Simulation summary

1. CuHf₄P (P4/mcc, no. 124), (101) surface plane, 8.1 Å film: BEEF-vdW work function φ 3.83 eV
2. Cd₂RaSb₂ (P-3m1, no. 164), (10-11) surface plane, 11.1 Å film: HSE06 calculated VBM–CBM gap 1.01 eV